DFT results

With r2SCAN ΔSCF on r2SCAN+rVV10 geometries, we obtain for a C atom (bonded to 2 H, O and C; one of 4 alike) of intact adsorbed Si(OEt)4 on clean (100) surface of TiN (0.86 nm⁻² coverage) (remark: not checked against measurements; the hole is probably overscreened in this small cell) a core-level C 1s binding-energy shift (relative to C bonded to 2 H, O and C in gaseous Si(OEt)4, after adding the adsorbate-free surface's work function) of -1.73 eV and a final-state (screening) part of the C 1s shift (relative to C bonded to 2 H, O and C in gaseous Si(OEt)4, after adding the adsorbate-free surface's work function) of -2.01 eV.